DFT results

Q: What does HSE06 on r2SCAN geometries give for an In atom (bonded to 6 O; 3.44 Å from the defect) at an O vacancy holding one H (charge -1; as H on metal; the missing O was bonded to 3 In and 1 Zn; nearest metals In at 2.1 Å, In at 2.1 Å, Zn at 2.2 Å, In at 2.6 Å and Zn at 3.7 Å) in a-InGaZnO (In:Ga:Zn = 10:1:1) (remark: such values missed their lab check, which had only other elements; a learned potential made the glass; it may ionize in a larger cell; metals trap two of the electrons, and in HSE06 such forms are almost never as stable as charge +1)?
A: The quadrupole coupling C_Q of ¹¹⁵In is 163 MHz.

Q: What does r²SCAN give for an In atom (bonded to 7 O; 3.54 Å from the defect) at interstitial H (charge -1; as H on metal; nearest metals In at 2.0 Å, In at 2.0 Å, Ga at 3.0 Å, Ga at 3.2 Å and In at 3.5 Å) in amorphous In-Ga oxide (In:Ga = 2:1) (remark: such values missed their lab check, which had only other elements; a learned potential made the glass; usually not the lowest form at this charge; includes a lasting rearrangement of the glass)?
A: The quadrupole coupling C_Q of ¹¹⁵In is 145 MHz and the field-gradient asymmetry η is 0.61.

Task: estimate the HSE06 on r2SCAN geometries result for an In atom (bonded to 5 O; to 6 O without the defect; 2.80 Å from the defect) at an O vacancy with one H 3.9 Å away (charge -1; as H on metal; the missing O was bonded to 1 In, 2 Ga and 1 Zn; the metals nearest to the vacant site are Zn at 1.5 Å, Ga at 1.8 Å, Ga at 2.1 Å, Zn at 2.6 Å and In at 3.6 Å) in a-InGaZnO (In:Ga:Zn = 2:3:1) (remark: such values missed their lab check, which had only other elements; a learned potential made the glass; metals trap two of the electrons, and in HSE06 such forms are almost never as stable as charge +1).
Answer: quadrupole coupling C_Q of ¹¹⁵In 173 MHz

Q: What does r²SCAN give for an In atom (bonded to 6 O at 2.12 to 2.28 Å) in amorphous In-Ga-O with In:Ga = 1:1 (defect-free, quenched sample 6) (remark: such values missed their lab check, which had only other elements; a learned potential made the glass)?
A: The quadrupole coupling C_Q of ¹¹⁵In is -154 MHz and the field-gradient asymmetry η is 0.88.

Task: estimate the LAK on r2SCAN geometries result for an In atom (bonded to 5 O and 1 H; to 6 O without the defect; 2.32 Å from the defect) at an O vacancy holding two H (charge 0; as two H on metals; the missing O was bonded to 3 In; nearest metals In at 2.0 Å, In at 2.3 Å, In at 2.5 Å, Zn at 2.9 Å and In at 3.4 Å) in amorphous In-Zn oxide (In:Zn = 5:1) (remark: such values missed their lab check, which had only other elements; a learned potential made the glass).
Answer: quadrupole coupling C_Q of ¹¹⁵In -297 MHz

Task: estimate the HSE06 on r2SCAN geometries result for an In atom (bonded to 6 O; 3.85 Å from the defect) at an O vacancy holding two H (charge 0; as two H on metals; the missing O was bonded to 3 In and 1 Ga; nearest metals In at 2.1 Å, Ga at 2.2 Å, In at 2.4 Å, In at 2.4 Å and Ga at 3.7 Å) in amorphous In-Ga-Zn oxide (In:Ga:Zn = 3:2:1) (remark: such values missed their lab check, which had only other elements; a learned potential made the glass).
Answer: quadrupole coupling C_Q of ¹¹⁵In -311 MHz

Q: What does LAK on r2SCAN geometries give for an In atom (bonded to 5 O; 3.05 Å from the defect) at an O vacancy (charge +2; the missing O was bonded to 2 In and 1 Zn; nearest metals Zn at 2.2 Å, In at 2.6 Å, In at 2.6 Å, Zn at 2.9 Å and In at 3.1 Å) in a-InGaZnO (In:Ga:Zn = 3:1:2) (remark: such values missed their lab check, which had only other elements; a learned potential made the glass)?
A: The quadrupole coupling C_Q of ¹¹⁵In is 202 MHz.

Q: What does HSE06 on r2SCAN geometries give for an In atom (bonded to 5 O; 3.61 Å from the defect) at interstitial H (charge -1; as H on metal; nearest metals Ga at 1.7 Å, In at 1.9 Å, Zn at 2.8 Å, Zn at 2.9 Å and Zn at 3.2 Å) in a-InGaZnO (In:Ga:Zn = 1:1:2) (remark: such values missed their lab check, which had only other elements; a learned potential made the glass; usually not the lowest form at this charge)?
A: The quadrupole coupling C_Q of ¹¹⁵In is -244 MHz.

Q: What does r²SCAN give for an In atom (bonded to 5 O; 3.77 Å from the defect) at an O vacancy with one H 3.9 Å away (charge -1; as H on metal; the missing O was bonded to 1 In, 2 Ga and 1 Zn; the metals nearest to the vacant site are Ga at 1.8 Å, In at 2.0 Å, In at 2.2 Å, Zn at 2.5 Å and In at 3.2 Å) in a-InGaZnO (In:Ga:Zn = 1:2:1) (remark: such values missed their lab check, which had only other elements; a learned potential made the glass; the structure isn't a minimum in HSE06; metals trap two of the electrons, and in HSE06 such forms are almost never as stable as charge +1)?
A: The quadrupole coupling C_Q of ¹¹⁵In is -254 MHz and the field-gradient asymmetry η is 0.43.

Q: What does r²SCAN give for an In atom (bonded to 5 O; to 6 O without the defect; 2.36 Å from the defect) at an O vacancy (charge 0; the missing O was bonded to 3 In and 1 Zn; nearest metals In at 1.6 Å, In at 2.1 Å, In at 2.4 Å, Zn at 2.7 Å and In at 3.7 Å) in amorphous In-Zn oxide (In:Zn = 2:1) (remark: such values missed their lab check, which had only other elements; a learned potential made the glass; it may ionize in a larger cell)?
A: The quadrupole coupling C_Q of ¹¹⁵In is 228 MHz and the field-gradient asymmetry η is 0.52.

Q: What does r²SCAN give for an In atom (bonded to 6 O; 2.92 Å from the defect) at interstitial H (charge -1; as a hydroxyl; nearest metals Zn at 2.5 Å, Zn at 2.5 Å, Zn at 2.6 Å, Zn at 2.7 Å and In at 2.9 Å) in amorphous In-Zn-O with In:Zn = 1:5 (remark: such values missed their lab check, which had only other elements; a learned potential made the glass; it may ionize in a larger cell; metals trap two of the electrons, and in HSE06 such forms are almost never as stable as charge +1; includes a lasting rearrangement of the glass)?
A: The quadrupole coupling C_Q of ¹¹⁵In is -145 MHz and the field-gradient asymmetry η is 0.62.

Q: What does LAK on r2SCAN geometries give for an In atom (bonded to 6 O; 3.85 Å from the defect) at an O vacancy holding one H (charge -1; as H on metal; the missing O was bonded to 3 In and 1 Ga; nearest metals In at 1.9 Å, In at 2.0 Å, Ga at 2.1 Å, In at 2.7 Å and Ga at 3.7 Å) in amorphous In-Ga-O with In:Ga = 3:1 (remark: such values missed their lab check, which had only other elements; a learned potential made the glass; it may ionize in a larger cell; metals trap two of the electrons, and in HSE06 such forms are almost never as stable as charge +1; the sign means little, as η is near 1)?
A: The quadrupole coupling C_Q of ¹¹⁵In is 112 MHz.

Q: What does HSE06 on r2SCAN geometries give for an In atom (bonded to 6 O; 2.90 Å from the defect) at interstitial H (charge +1; as a hydroxyl; nearest metals Ga at 2.6 Å, In at 2.7 Å, In at 2.8 Å, In at 2.9 Å and Zn at 3.3 Å) in amorphous In-Ga-Zn oxide (In:Ga:Zn = 5:1:6) (remark: such values missed their lab check, which had only other elements; a learned potential made the glass)?
A: The quadrupole coupling C_Q of ¹¹⁵In is -316 MHz.

Task: estimate the HSE06 on r2SCAN geometries result for an In atom (neighbours O at 2.04, 2.08, 2.10 and 2.12 Å; nearest metal Zn at 3.16 Å; 3.95 Å from the defect) at an O vacancy (charge +2; the missing O was bonded to 3 Ga; nearest metals Ga at 1.6 Å, Ga at 2.1 Å, Ga at 2.7 Å, Ga at 2.7 Å and In at 3.2 Å) in amorphous InGaZnO4 quenched at 3 K/ps (remark: such values missed their lab check, which had only other elements; a learned potential made the glass; includes a lasting rearrangement of the glass).
Answer: quadrupole coupling C_Q of ¹¹⁵In -230 MHz and field-gradient asymmetry η 0.38

Q: What does r²SCAN give for an In atom (bonded to 5 O; 3.59 Å from the defect) at interstitial H (charge -1; as a hydroxyl; nearest metals Ga at 2.4 Å, Zn at 2.4 Å, In at 2.7 Å, Ga at 3.0 Å and Ga at 3.0 Å) in a-InGaZnO (In:Ga:Zn = 1:3:2) (remark: such values missed their lab check, which had only other elements; a learned potential made the glass; metals trap two of the electrons, and in HSE06 such forms are almost never as stable as charge +1; the sign means little, as η is near 1)?
A: The quadrupole coupling C_Q of ¹¹⁵In is -224 MHz and the field-gradient asymmetry η is 0.95.

Task: estimate the HSE06 on r2SCAN geometries result for an In atom (bonded to 6 O; 2.66 Å from the defect) at an O vacancy holding one H (charge -1; as H on metal; the missing O was bonded to 1 In and 3 Zn; nearest metals Zn at 1.3 Å, In at 2.0 Å, Zn at 2.1 Å, Zn at 2.3 Å and Zn at 3.1 Å) in amorphous In-Zn oxide (In:Zn = 1:3) (remark: such values missed their lab check, which had only other elements; a learned potential made the glass; it may ionize in a larger cell; metals trap two of the electrons, and in HSE06 such forms are almost never as stable as charge +1).
Answer: quadrupole coupling C_Q of ¹¹⁵In -260 MHz

Q: What does HSE06 on r2SCAN geometries give for an In atom (bonded to 5 O; 3.35 Å from the defect) at an O vacancy (charge 0; the missing O was bonded to 2 Ga and 1 Zn; nearest metals Ga at 1.6 Å, Zn at 1.7 Å, Ga at 2.2 Å, Ga at 2.6 Å and In at 3.3 Å) in a-InGaZnO (In:Ga:Zn = 1:4:1) (remark: such values missed their lab check, which had only other elements; a learned potential made the glass; the sign means little, as η is near 1)?
A: The quadrupole coupling C_Q of ¹¹⁵In is 188 MHz.

Q: What does HSE06 on r2SCAN geometries give for an In atom (bonded to 6 O at 2.12 to 2.29 Å) in a-InGaZnO (In:Ga:Zn = 4:1:1) (defect-free, quenched sample 7) (remark: such values missed their lab check, which had only other elements; a learned potential made the glass)?
A: The quadrupole coupling C_Q of ¹¹⁵In is -191 MHz.

Q: What does HSE06 on r2SCAN geometries give for an In atom (bonded to 4 O; 3.52 Å from the defect) at interstitial H (charge -1; as a hydroxyl; nearest metals Zn at 2.6 Å, Zn at 2.7 Å, In at 2.7 Å, Ga at 3.0 Å and Zn at 3.2 Å) in amorphous In-Ga-Zn oxide (In:Ga:Zn = 2:1:2) (remark: such values missed their lab check, which had only other elements; a learned potential made the glass; it may ionize in a larger cell; metals trap two of the electrons, and in HSE06 such forms are almost never as stable as charge +1; includes a lasting rearrangement of the glass)?
A: The quadrupole coupling C_Q of ¹¹⁵In is -353 MHz.

Q: What does r²SCAN give for an In atom (with a share of the trapped electrons; neighbours O at 2.16, 2.24, 2.28, 2.31 and 2.34 Å; nearest metal In at 3.15 Å; 1.87 Å from the defect) at an O vacancy (charge 0; the missing O was bonded to 4 In; nearest metals In at 1.8 Å, In at 1.9 Å, In at 1.9 Å, In at 3.6 Å and In at 3.7 Å) in a-InGaZnO (In:Ga:Zn = 5:1:3) (remark: such values missed their lab check, which had only other elements; a learned potential made the glass)?
A: The quadrupole coupling C_Q of ¹¹⁵In is 119 MHz and the field-gradient asymmetry η is 0.64.

Q: What does HSE06 on r2SCAN geometries give for an In atom (bonded to 5 O; to 6 O without the defect; 2.66 Å from the defect) at an O vacancy (charge +2; the missing O was bonded to 3 In and 1 Zn; nearest metals Zn at 1.8 Å, In at 2.5 Å, In at 2.7 Å, In at 2.7 Å and Zn at 3.0 Å) in amorphous In-Zn-O with In:Zn = 1:1 (remark: such values missed their lab check, which had only other elements; a learned potential made the glass; includes a lasting rearrangement of the glass)?
A: The quadrupole coupling C_Q of ¹¹⁵In is -334 MHz.

Task: estimate the r²SCAN result for an In atom (bonded to 6 O at 2.11 to 2.47 Å) in amorphous In-Ga-Zn oxide (In:Ga:Zn = 3:1:1) (defect-free, quenched sample 6) (remark: such values missed their lab check, which had only other elements; a learned potential made the glass; the sign means little, as η is near 1).
Answer: quadrupole coupling C_Q of ¹¹⁵In 172 MHz and field-gradient asymmetry η 0.91

Task: estimate the r²SCAN result for an In atom (bonded to 5 O; 3.70 Å from the defect) at an O vacancy holding one H (charge +1; as H on metal; the missing O was bonded to 1 In and 2 Ga; nearest metals Ga at 1.7 Å, In at 2.1 Å, Ga at 2.3 Å, Ga at 3.2 Å and Ga at 3.4 Å) in amorphous In-Ga-O with In:Ga = 1:5 (remark: such values missed their lab check, which had only other elements; a learned potential made the glass).
Answer: quadrupole coupling C_Q of ¹¹⁵In 321 MHz and field-gradient asymmetry η 0.71

Task: estimate the LAK on r2SCAN geometries result for an In atom (bonded to 6 O; 2.89 Å from the defect) at interstitial H (charge -1; as a hydroxyl; nearest metals In at 2.6 Å, In at 2.7 Å, In at 2.7 Å, In at 2.9 Å and In at 2.9 Å) in amorphous In2O3 (remark: such values missed their lab check, which had only other elements; a learned potential made the glass; metals trap two of the electrons, and in HSE06 such forms are almost never as stable as charge +1; includes a lasting rearrangement of the glass).
Answer: quadrupole coupling C_Q of ¹¹⁵In -248 MHz